Ba2CrN3 (Cmce)
functional: r2SCAN
volume: 18.0 A^3/atom